First-principles data

Crystal, Space group, System, Method, Remark, Surface energy [J/m²]
perovskite SrVO3(211) slab, -, different surface termination, r2SCAN, -, 1.8
monoclinic aluminium orthoborate(100) slab, C2/c, -, r2SCAN, -, 0.9
tetragonal Cu3GaS4(111) slab, I-42m, -, r2SCAN, -, 0.6
SmHgW2O8, P-1, (001) surface, r2SCAN+rVV10, -, 0.4
tetragonal Pd5GeSb(113) slab, P4/mmm, -, r2SCAN+rVV10, -, 1.6
monoclinic Cs2RbKHf2Mo2N8(110) slab, P21, -, r2SCAN, -, 1.2
In4Bi3, P21/m, (10-2) surface, r2SCAN+rVV10, -, 0.5
rhombohedral Fe2F9(11-20) slab, R32, -, r2SCAN+U, may be polar, 0.3
tetragonal hafnium germanate(100) slab, I41/amd, -, r2SCAN, -, 1.0
monoclinic Pb4Sn2NbAsO13(10-1) slab, C2, -, r2SCAN, perhaps lowered by a distortion, 0.9
LiCuSe, F-43m, (331) surface, r2SCAN, -, 0.4
monoclinic Sc10O6Se9(20-3) slab, C2/m, -, r2SCAN+rVV10, -, 0.7